Compound; System; Theory; Remark; Isotropic ²⁷Al HFCC [MHz]; ²⁷Al anisotropic hyperfine constant b (A∥ = a + 2b) [MHz]
alpha-aluminum(III) oxide; Mg_{Al}-H_{i} pair, charge -1, spin 1/2, about C3 symmetry, nucleus: Al with 6 O at 1.83 to 2.02 Å, 3.65 Å from the atom with the most spin, mean of 3 alike; DFT-HSE06; "this charge is never the stable one; the isotropic part lacks core polarization"; 2.83; 0.52
aluminium nitride (AlN); O_{i}, charge -1, spin 1/2, about Cs symmetry, nucleus: Al with 4 N at 1.91 to 1.96 Å and 1 O at 1.95 Å, 1.91 Å from the atom with the most spin, mean of 2 alike; r²SCAN on HSE06 geometries; "this charge is never the stable one; the isotropic part lacks core polarization"; -9.66; 2.16